When Im-3m K(100) on Pnma SrHfO3(010) is calculated with r2SCAN+rVV10 with HSE06 band edges (remark: this method failed a lab check: a barrier's change between two metals on one substrate), the electron barrier is 0.548 eV and the hole barrier is 5.19 eV. When Pnma Ir2Si(001) on R-3m Bi2Se3(0001) is calculated with r2SCAN+rVV10 with HSE06 band edges (remark: this method failed a lab check: a barrier's change between two metals on one substrate), the hole barrier is 0.656 eV. We ran r2SCAN+rVV10 on LaCu2(10-11) on AlInN2(010) [wurtzite (10-10)], coincidence cell 3 and found that its shortest distance across is 2.24 Å and its interface dipole is -0.964 eV. When Cu(001) bonded to Hf-terminated orthorhombic perovskite-structured SrHfO3(010) is calculated with r2SCAN+rVV10, the spacing is 1.95 Å.